Computed values

HSE06 gives the (001) surface of In4Sn (P4/nbm) (13.1 Å film) a theoretical band gap of 0.00 eV.
r2SCAN gives a sheet of TiCl2 (Fmm2) (4 layers) a theoretical band gap of 0.94 eV.
PBEsol predicts that La2Zn2Zr3 (R3m) has a theoretical band gap of 0.00 eV.
HISS gives the (100) surface of YRuSi (P4/nmm) (10.4 Å film) a theoretical band gap of 0.00 eV.
HSE06 predicts that the (1 0 0) facet of orthorhombic lithium indium sulfide (10.3 Å film) has a theoretical band gap of 2.81 eV. As measured, bulk LiInS2 (Pna21) has a band gap of 3.57 eV (298 K).
HSE06 gives Au2Sn4Sr3 (C2/m) a theoretical band gap of 0.00 eV.
HSE06 predicts that Zn2WCu12 (C2/m) has a theoretical band gap of 0.00 eV.
HSE06 gives Al3Nb2TaW6 (Immm) (remark: doubtful: it relaxed to a cell whose proportions differ from the given one's by over 8%) a theoretical band gap of 0.00 eV.
HSE06 gives the (1 1 0) facet of Al5CuIr4 (P4/mmm) (6.3 Å film) a theoretical band gap of 0.00 eV.
HISS+SOC predicts that the (0 0 1) facet of AuZn (P213) (7.5 Å film) has a theoretical band gap of 0.00 eV. In experiments on bulk AuZn (CsCl type, Pm-3m), the band gap is 0 eV (a metal, no gap).
HSE06 gives the (1 0 0) facet of ordered CdSe0.5Te0.5 (P4/nmm) (4.2 Å film) a theoretical band gap of 1.36 eV.
PBEsol predicts that a film, in (101) orientation, of Rh2SnY3 (about 10 Å thick (on the ordered crystal's own axes)) has a theoretical band gap of 0.00 eV.
PBEsol predicts that Mo3Ta4 (C2/m) has a theoretical band gap of 0.00 eV.
r2SCAN predicts that ordered Ba0.5Ca1.5AuO2Cl (Pm) has a theoretical band gap of 2.86 eV.
r²SCAN+rVV10 gives the (1 0 1) facet of Al5Cu4Ni (P4/mmm) (5.8 Å film) a theoretical band gap of 0.00 eV.
HSE06 gives the (11-20) surface of Co2Pd2Ni (R3m) (5.2 Å film) a theoretical band gap of 0.00 eV.
HSE06 predicts that the (11-20) surface of CdGaAsS (R3m) (4.0 Å film) has a theoretical band gap of 3.00 eV.
HSE06 gives the (1 1 0) facet of CoRhSnZn (F-43m) (8.6 Å film) a theoretical band gap of 0.00 eV.
r2SCAN predicts that the (11-20) facet of AsC2Hf4Sb (P-6m2) (8.4 Å film) has a theoretical band gap of 0.00 eV.
PBEsol gives the (10-10) facet of Al3Ga2PtSc3 (P-62m) (17.3 Å film) a theoretical band gap of 0.00 eV.
r²SCAN+D3(BJ) predicts that the (010) surface of Y2RhSi2 (C2/m) (4.2 Å film) has a theoretical band gap of 0.00 eV.
HSE06 predicts that CoNi4Sc5 (P4/mmm) has a theoretical band gap of 0.00 eV.
r2SCAN gives ordered PbSnSe0.5Te0.75S0.75 (C2/m) a theoretical band gap of 0.00 eV.
r2SCAN gives the (0 1 0) facet of SeSr6Te5 (C2/m) (6.9 Å film) a theoretical band gap of 1.46 eV.